SrPdO3 (space group No. 62) by r2SCAN -> field gradient Vzz (Sr) -4.54 ×10²¹ V/m², field gradient's asymmetry (Sr) 0.99, quadrupole coupling size (Sr) 33.5 MHz, highest NQR line (Sr) 5.11 MHz